[CCSD(T) with measured sublimation enthalpies] deposition reaction MoF5 + 5 SiH(CH3)3 → Mo + 5 SiF(CH3)3 + 5/2 H2 (solid Mo, all other species gaseous): ΔHr at 298 K = -8.36 eV
[ωB97M(2) with measured sublimation enthalpies] reaction RhCp(CO)2(g) + 23/6 O3(g) → Rh(s) + 2/3 CpH(g) + 5/3 CO2(g) + 2 CO(g) + 23/6 O2(g) + 1/2 H2O(g) (remark: the same calculation in ωB97M-V missed its lab check): ΔHr at 298 K = -14.46 eV
[ωB97M(2) with measured sublimation enthalpies] reaction Ir(MeCp)(chd)(g) → Ir(s) + chd(g) + 17/18 cyclo[C(CH2)CHCHCHCH](g) + 1/3 CH4(g), chd: 1,3-cyclohexadiene (remark: the same calculation in ωB97M-V missed its lab check): ΔHr at 298 K = 1.58 eV
[ωB97M(2) with measured sublimation enthalpies] reaction Ru(C2H5)Cp(CO)2(g) + 19/2 O2(g) → Ru(s) + 7 CO2(g) + 2 CO(g) + 5 H2O(g) (remark: the same calculation in ωB97M-V missed its lab check): ΔHr at 298 K = -39.98 eV
[ωB97M(2) with measured sublimation enthalpies and rev-vdW-DF2's formation energy of the solid] the reaction 1/2 [NiCl2]2(g) + 5/4 Si2H6(g) → NiSi2(s) + 1/2 SiCl4(g) + 15/4 H2(g) (remark: the same calculation in ωB97M-V missed its lab check): ΔHr at 298 K = -3.61 eV
[ωB97M-V with measured sublimation enthalpies and rev-vdW-DF2's formation energy of the solid] reaction Ru(acac)2(CO)2(g) + 4/3 Al(CH3)3(g) → RuAl(s) + 1/3 Al(acac)(CH3)2(g) + 5/3 CH3CCC(CH3)O(g) + 17/6 CO(g) + 5/2 CH4(g) + 5/6 H2O(g), acac: acetylacetonate (remark: this method missed its lab check): ΔHr at 298 K = 1.90 eV